DFT results

Se2S (P21), at 4 GPa by GLLB-SC => hole effective mass m_h* harmonically averaged over directions 0.790 mₑ
SrCs₂ClI₃ (Immm) by DFT-PBEsol (remark: doubtful) => hole effective mass m_h* harmonically averaged over directions 1.651 mₑ
ZrBi₂Ag₂O₄Se₂ (I4/mmm) by HLE17 => hole effective mass m_h* harmonically averaged over directions 0.754 mₑ
Sr₄PBiSe (I4mm) by DFT-PBEsol (remark: doubtful: the gap is so narrow that the bands may be inverted) => hole effective mass m_h* harmonically averaged over directions 0.401 mₑ
KCN (R3m), 5 GPa by DFT (LDA) (remark: doubtful) => hole effective mass m_h* harmonically averaged over directions 2.783 mₑ
GaIrTiMg (F4̄3m) by DFT (LDA) => hole effective mass m_h* harmonically averaged over directions 0.703 mₑ
Zn₄CdMgS₆ (P3m1) by DFT-PBEsol => hole effective mass m_h* harmonically averaged over directions 0.586 mₑ, modulus of rigidity (Hill average) 26.00 GPa, VRH-averaged elastic modulus E 69.45 GPa, stiffness matrix element C11 105.6 GPa, stiffness matrix element C12 53.70 GPa
TiAl₂BaO₆ (P4/mmm), lattice fixed to that of BaAl₂HfO₆ by DFT-r2SCAN => hole effective mass m_h* harmonically averaged over directions 1.895 mₑ
Pb₄GeS₂Se₃ (R3̄m) by r2SCAN+rVV10 (remark: doubtful) => hole effective mass m_h* harmonically averaged over directions 0.113 mₑ
GeMn₂F₆ (P3̄1m) by DFT-PBEsol (remark: doubtful) => hole effective mass m_h* harmonically averaged over directions 3.556 mₑ
Zn3InBiSe6 (R3), on the lattice of Zn3TlInSe6 by DFT-r2SCAN => hole effective mass m_h* harmonically averaged over directions 0.680 mₑ
C2H12Al2N2 (P21/c) by r2SCAN+D3(BJ) => hole effective mass m_h* harmonically averaged over directions 1.729 mₑ
Ag3TlZrS4 (P-43m), +1% biaxial strain in the (001) plane, other dimensions held by LAK => hole effective mass m_h* harmonically averaged over directions 0.877 mₑ
β-acetonitrile (C₂H₃N), 3 GPa by PBEsol+D3(BJ) => hole effective mass m_h* harmonically averaged over directions 1.206 mₑ
Zr₂Hf₂S₇Se (P3m1), [0001] axis strained uniaxially by -1% by rev-vdW-DF2 => hole effective mass m_h* harmonically averaged over directions 0.301 mₑ, energy difference ΔE with respect to the unstrained lattice 0.389 meV atom⁻¹, uniaxial tensile stress (negative in compression) -0.426 GPa
Al₃InSbAs₃ (P3m1), +1% (0001) biaxial strain by DFT-PBEsol => hole effective mass m_h* harmonically averaged over directions 0.182 mₑ, energy difference ΔE with respect to the unstrained lattice 2.084 meV atom⁻¹, average in-plane stress (tensile positive) 1.296 GPa